Computed values

Q: What does r2SCAN meta-GGA give for triclinic Zr3TiMn8 (space group P1)?
A: The largest on-site spin moment (sphere-integrated) is 3.25 μ_B.

Task: estimate the HSE06 hybrid DFT result for ZnTe (space group P6422).
Answer: calculated band gap 1.44 eV
When ZnTe (F-43m) is measured, the band gap is 2.26 eV (298 K).

Task: estimate the r2SCAN meta-GGA result for orthorhombic K2Na(O2)2 (space group Ibam).
Answer: E_form -1.09 eV/atom

Task: estimate the r2SCAN meta-GGA result for DyZnTl (space group P63/mmc).
Answer: average Bader charge of Dy 1.49 e, average Bader charge of Zn -0.27 e and average Bader charge of Tl -1.22 e

Q: What does r2SCAN meta-GGA give for orthorhombic WMnP (space group Pnma)?
A: The E_form is -0.31 eV/atom.

Task: estimate the r2SCAN meta-GGA result for rhombohedral Ba13Y6F43 (space group R3).
Answer: distance between the nearest yttrium and fluorine atoms 2.25 Å and distance between the nearest barium and fluorine atoms 2.62 Å

Q: What does r2SCAN meta-GGA give for monoclinic Sc4Ni2InGe4 (space group C2/m)?
A: The ħω_p (intraband, unscreened) is 2.03 eV, the minimum Drude plasma frequency over polarization directions is 1.35 eV, the energy of the lowest plasmon mode is 15.91 eV, the solar absorptance αs (opaque) is 48 %, the luminous transmittance T_lum for a 10 nm thin film is 25 % and the width of the energy range where the principal components of Re ε differ in sign is 0.00 eV.

Task: estimate the r2SCAN+U result for Li4FePtO6 (space group C2).
Answer: mean atoms-in-molecules (AIM) basin volume for Li 2.9 Å^3, mean atoms-in-molecules (AIM) basin volume for Fe 7.1 Å^3, mean atoms-in-molecules (AIM) basin volume for Pt 11.8 Å^3 and mean atoms-in-molecules (AIM) basin volume for O 12.8 Å^3

Q: What does r2SCAN meta-GGA give for tetragonal NbV2Fe3 (space group P4/mmm)?
A: The mean atomic volume is 13.3 Å³ per atom.

Q: What does r2SCAN meta-GGA give for monoclinic Ag2Pt3O8 (space group C2/m)?
A: The volume dependence of the magnetic moment, ∂ln m/∂ln V is 0.24 and the hydrostatic bulk modulus is 101 GPa.

Q: What does r2SCAN meta-GGA give for hexagonal Sc2Ni3Al (space group P63/mmc)?
A: The average Bader charge of Sc is 1.49 e, the average Bader charge of Ni is -1.36 e and the average Bader charge of Al is 1.11 e.

Task: estimate the r2SCAN meta-GGA result for tetragonal MgMo2Si2 (space group P4/mbm).
Answer: volume-specific absorption cross-section σ_abs/V of a small sphere in H₂O (400–700 nm) 9.0 μm²/μm³ and volume-specific absorption cross-section σ_abs/V of a small sphere in H₂O (700–1350 nm) 1.9 μm²/μm³

Q: What does r2SCAN meta-GGA give for CaGa3 (space group P63/mmc)?
A: The absorptive part of the interband relative permittivity at 3 eV is 12 and the absorptive part of the interband relative permittivity at 5 eV is 6.1.

Q: What does r2SCAN meta-GGA give for cubic MnNi4Pd (space group F-43m)?
A: The reflectivity (450 nm) is 58 %, the reflectivity (550 nm) is 58 %, the reflectivity (633 nm) is 59 % and the reflectivity (650 nm) is 59 %.

Q: What does r2SCAN meta-GGA give for rhombohedral Zr2CrCo3 (space group R-3m)?
A: The ħω_p (intraband, unscreened) is 3.25 eV, the minimum Drude plasma frequency over polarization directions is 3.17 eV, the energy of the lowest plasmon mode is 9.33 eV, the plasmonic quality factor −ε1/ε2 at 633 nm is 0.07, the solar absorptance αs (opaque) is 38 % and the luminous transmittance T_lum for a 10 nm thin film is 15 %.

Q: What does r2SCAN meta-GGA give for tetragonal HfRu2Zn (space group P4/mmm)?
A: The density of electronic states at εF is 0.84 per eV per atom.